## ordered Na₀.₅Li₀.₅GaSe₂ (I-4, no. 82)
r2SCAN+rVV10 results
electron band mass: 0.28 m0

## Sc3Ni2Al (Fd-3m)
r²SCAN results
principal component of the electric field gradient at the scandium site: 3.22 ×10²¹ V/m²
η_Q(Sc): 0.69
absolute value of the nuclear quadrupole coupling constant of scandium: 17.1 MHz
highest Sc NQR frequency: 3.49 MHz
principal component of the electric field gradient at the nickel site: 0.74 ×10²¹ V/m²
η_Q(Ni): 0.00

## CsK₂AuO (P4/mmm, no. 123)
r2SCAN+rVV10 shifted to the HSE06 gap results
calculated absorption edge offset above E_g: 0.27 eV
optical absorption edge at 10 μm⁻¹ (direct transitions only): 3.39 eV
α at 589 nm (direct transitions only): 5.7 per μm
ideal solar cell efficiency for a 0.5 μm thick absorber with direct absorption only: 22.0 %

## Gd4Zr3O12 (P-1)
r²SCAN results
electron effective mass for density of states calculations: 8.4 m0
effective density of states in the conduction band at 300 K: 6.1e+20 cm^-3
energy difference from the first conduction band to the next with the same spin: 0.04 eV
hole mass: 14 m0
density of states effective mass of holes: 9.0 m0
valence-band effective DOS at 300 K: 6.8e+20 cm^-3

## Cu(IO3)2 (P21/m)
r2SCAN+rVV10 results
Cu-projected spin moment magnitude from a calculation with spin-orbit coupling: 0.69 Bohr magnetons
total spin moment (SOC included): 1.00 μB per formula unit

## Ti6NbIn5 (Cmmm)
r²SCAN results
magnetic moment: 0.00 μB/atom

## YMg₉Ag₃ (C2/m, no. 12)
r²SCAN results
Ag–Ag nearest-neighbor distance: 2.81 Å
shortest Mg–Ag bond length: 2.81 Å
shortest Y–Mg bond length: 3.42 Å

## RhPd₂Pt₂ (C2/m, no. 12)
r²SCAN results
Rh 4d electron count per atom (filled states): 8.1
normalized first moment of the occupied Rh 4d projected density of states about E_F: -2.60 eV
Pd 4d electron count per atom (filled states): 9.2
normalized first moment of the occupied Pd 4d projected density of states about E_F: -2.94 eV
Pt 5d electron count per atom (filled states): 8.9
normalized first moment of the occupied Pt 5d projected density of states about E_F: -3.28 eV